Computed values

When the gas-phase ion-pair formation e⁻ + NHF2 → NF2⁺ + H⁻ + e⁻ is calculated with ωB97M-V//ωB97X-D3(BJ) (remark: not checked against measurements), the thermodynamic threshold (T = 0 K) is 13.86 eV.

We ran ωB97M(2) with measured sublimation enthalpies and rev-vdW-DF2's formation energy of the solid on the reaction IrF₆(g) + 4 Al(CH₃)₃(g) → IrAl(s) + 3 Al(CH₃)F₂(g) + 9 CH₃(g) (remark: the same calculation in ωB97M-V missed its lab check) and found that its Δ_rH(298 K) is -1.37 eV.

When the reaction SbH3(g) → SbH2* + H* (dissociative adsorption; SbH2 goes to the Ge atom and H to the Si atom) at neighbouring atoms of two dimers in one row (bare Si and bare Ge) on bare silicon (001) wafer surface, 2×1 reconstructed (slab model with a 2.36 nm² lateral cell) is calculated with HSE06-D3(BJ)//r2SCAN+rVV10 (remark: not checked against measurements), the reaction energy relative to the separated reactants is -2.30 eV.

When TiO₂ in the anatase structure with 1 interstitial Mg accompanying 1 Mg-for-Ti substitution per 8 formula units (energetically most favorable arrangement found, stress-free cell (P1), referred to ideal anatase axes with a ≤ b, mechanically clamped single-domain response at 0 K) is calculated with LDA (remark: the same calculation in r2SCAN+rVV10 missed its lab check; the cell is polar, so this may be a frozen ferroelectric's response), the ΔD/(ε_0 ΔE) along a between E = ±1 MV/cm is 46.9, the induced dipole moment per unit volume along a at 1 MV/cm (stiffer bias polarity) is 3.88 μC cm⁻², the volumetric energy density on charging to 1 MV cm⁻¹ in the dielectrically stiffer sense along a is 1.92 J/cm³, the induced polarization P_ind (1 MV/cm, E ∥ a, softer sense) is 4.24 μC cm⁻² and the energy stored per unit volume at 1 MV/cm along a, in the more easily polarised sense is 2.18 J/cm³.

We ran r2SCAN on r2SCAN+rVV10 geometries on an O atom (bonded to C and Si) of intact adsorbed Si(OEt)4 on uncovered (110) face of molybdenum (surface concentration Γ = 0.89 nm⁻²) (remark: partly dissociated, with a bond stretched by over 18%) and found that its initial-state Bader charge of O (no core hole) is -1.38 e.

When a Zn atom (bonded to 5 O; 3.76 Å from the defect) at an O vacancy holding one H (charge -1; as H on metal; the missing O was bonded to 2 In and 2 Zn; nearest metals In at 1.3 Å, In at 1.7 Å, In at 2.8 Å, Zn at 3.8 Å and Ga at 3.8 Å) in amorphous phase of In-Ga-Zn-O with 3:1:2 cation stoichiometry is calculated with LAK on r2SCAN geometries (remark: such values missed their lab check; a learned potential made the glass; metals trap two of the electrons, and in HSE06 such forms are almost never as stable as charge +1), the nuclear quadrupole coupling constant C_Q of ⁶⁷Zn is 9.5 MHz.

We ran PBEsol on rescaled r2SCAN geometries on an unsupported (100) film with a thickness of 1.02 nm, made of ScAl₃ [Pm3̄m] (5 atomic layers, Al-terminated on both sides, ordered F adlayer of 6 atoms/nm² on the top surface) and found that its Fermi-level DOS normalized per conductor atom is 0.528 states/(eV atom).

When the reaction HfCp(NMe2)3 → C11H22HfN3* + H* (by C-H scission; HfCp(NMe2)3 = (cyclopentadienyl)tris(dimethylamido)hafnium) at a full inhibitor layer of pyridine (bound by pyridine → pyridine*; 2.5 per nm²) on clean (0001) facet of Ru (A = 1.57 nm², P = 10 Pa) is calculated with transition-state theory on optB88-vdW//r2SCAN+rVV10 (remark: not checked against measurements; a product has no bond to the surface, and might desorb; an unconfirmed saddle; with estimated vibrations), the common logarithm of the rate coefficient for the reverse process (per second) at 250 °C is 11.7.

We ran HSE06 ΔSCF on an O atom (bonded to 2 Al at 1.72 to 1.93 Å and 1 In at 2.11 Å; 2.4 Å from the defect's centre; 0.9 Å into the amorphous Al2O3 from the interface) at an O vacancy (charge +2; 0.1 Å into the amorphous In3GaZn2O8 from the interface) in a stack of a-Al₂O₃/a-In₃GaZn₂O₈ stack (remark: atoms' shifts narrowly missed their lab check; one small model of the interface; includes a wider rearrangement of the stack; atoms move off their sites; includes this model's interface dipole) and found that its O 1s XPS peak shift toward higher binding energy from the average position inside the amorphous In₃GaZn₂O₈ before the defect is introduced is 0.83 eV.

We ran ωB97M-V/SMD//B3LYP-D4 on HCl + Ge(OH)₃(NH₂) → NH₃ + GeCl(OH)₃ (in water) (undissociated solutes at 1 mol L⁻¹ in pure water, no explicit solvent molecules) (remark: checked against only a few measurements) and found that its reaction Gibbs energy Δ_rG at 25 °C is -48.6 kJ/mol and its reaction electronic energy is -53.0 kJ/mol.

When the point defect C_Sn in rutile SnO₂ (charge state 0, optimized geometry with off-center C, similar to an interstitial-vacancy complex) is calculated with PBEsol, the distance r(C–O) to the 2 nearest O atoms adjacent to C or to its site before relaxation is 1.30 angstrom, the longitudinal force constant between C and each of the 2 nearest O atoms neighboring it or its starting site is 29.7 eV/Å², the interatomic distance from C to its 3rd nearest O among the neighbours of C and of its original site is 1.32 angstrom, the C–O bond-stretching force constant (3rd closest O atom among the neighbours of C and of its original site) is 26.1 eV/Å², the d(C–O) for the 4th–5th nearest O atoms among those neighbouring C or its original site is 2.89 angstrom and the radial force constant for the 4th to 5th shortest C–O contacts (counting O atoms neighbouring C or its unrelaxed site) is -0.6 eV/Å².

When the aqueous equilibrium [Hg(H2O)6]²⁺ + C3H3N2⁻ ⇌ [Hg(C3H4N2)(OH)(H2O)2]⁺ + 3 H2O (ligand, in any protonation state: pyrazole) is calculated with PBE0-D3(BJ)/SMD//B3LYP-D4 with 12 explicit outer waters (remark: the same calculation in ωB97M-V/SMD missed its lab check; the method's mean absolute error on like measurements is 2.2 log units; a structure keeps a stray imaginary mode), the log K for binding at 25 °C is 17.0.

When the gas-phase dissociative ionization e⁻ + SnMe2Cl2 → SnMeCl2 + CH3⁺ + 2 e⁻ is calculated with CCSD(T)//ωB97X-D3(BJ) (remark: not checked against measurements), the thermodynamic threshold (T = 0 K) is 12.76 eV.

We ran scalar-relativistic r2SCAN on the B + As system (two neutral atoms in free space) (lowest electronic state found, classical scattering, repulsive part of the potential, vs. center-of-mass energy) (remark: not checked against measurements) and found that its momentum-transfer cross section at 100 eV is 2.11 Å², its momentum-transfer cross section at 300 eV is 1.13 Å², its momentum-transfer cross section at 1000 eV is 0.516 Å² and its momentum-transfer cross section at 3000 eV is 0.206 Å².

When the reaction CH3CH2CH2CH* → CH3CH2CH2C* + H* on Si-terminated ZrSi2(021) (axes c < a < b) is calculated with optB88-vdW//rev-vdW-DF2 (remark: the same calculation in rev-vdW-DF2 missed its lab check), the activation barrier relative to the adsorbed reactant is 0.83 eV.

When regular network O atom close to the interface of amorphous Al₂O₃ on amorphous InGaZnO₄ (3.2 Å into the amorphous Al2O3 from interface 1, total charge +1, reaction: O-H → H on another O, sought towards the channel's middle) is calculated with HISS + transition-state theory with a kT/h prefactor (remark: one path at one site in one model; not checked against measurements), the log10 of the ZPE-corrected forward rate constant in s⁻¹ at 125 °C is 4.5 and the log10 of the ZPE-corrected forward rate constant in s⁻¹ at 400 °C is 8.1.